Calculated properties

Formula	System	lab value	Functional	Electron affinity (EA) [eV]
scrutinyite-type SnO2(1 1 0) slab	3.7 Å thick	SnO2 (P42/mnm): electron affinity 4.8 eV	r²SCAN	5.7